DFT results

## rhombohedral Cd2Zn2SeTe3 (R3m)
LDA results
atomic volume: 29.0 Å³ per atom

## Rb2MgCdF6 (Fm-3m), +2.25% biaxial strain in the (001) plane, other dimensions held
r2SCAN results
lowest Γ-point phonon frequency excluding acoustic modes (imaginary reported as negative): 81.18 cm-1
mean electronic dielectric constant ε_∞: 2.192
directionally averaged long-wavelength refractive index: 1.480
signed birefringence (n_ε − n_ω): -0.001

## tetragonal CsKH2I4 (I422)
PBEsol results
hole effective mass (harmonic mean over directions): 0.812 m_0
Voigt–Reuss–Hill shear modulus: 3.65 GPa
Hill-averaged Young's modulus: 9.72 GPa
elastic stiffness c11: 14.97 GPa
elastic stiffness c12: 12.27 GPa

## cubic MgZn3Se4 (P-43m)
r2SCAN results
atomic volume: 23.6 Å³ per atom

## Ti2Mo2N3 (I4/mmm)
OFR2 results
heat of formation: -1.26 eV per atom

## tetragonal FeBe3 (P4/mmm), -1.6% uniaxial deformation along [110]
rev-vdW-DF2 results
remark: not the ground state
atomic volume: 8.3 Å³ per atom

## rhombohedral CdZn4S2Te3 (R3m), -0.8% biaxial strain parallel to (10-10)
r2SCAN results
strain energy E_s: 1.033 meV per atom
average in-plane stress (tensile positive): -0.799 GPa

## orthorhombic TiNb5 (Cmmm), at 7.5 gigapascals
r2SCAN results
remark: without LO-TO splitting
top zone-centre optical mode: 234 cm-1

## VPtS3Te (P3m1)
PBEsol+SOC results
net spin moment: 0.19 μB per atom

## rhombohedral Cu2TeBr6 (R-3), -1.2% uniaxial deformation along [1-100]
rVV10 results
lowest Γ-point phonon frequency excluding acoustic modes (imaginary reported as negative): 41.29 cm-1

## trigonal Si3C (P-3m1), +3% [11-20] uniaxial strain, lateral dimensions fixed
GFN1-xTB (tight binding) results
remark: without LO-TO splitting
top zone-centre optical mode: 644 cm-1

## orthorhombic NbCo3 (Fmmm)
HSE06 results
remark: doubtful
atomic volume: 13.2 Å³ per atom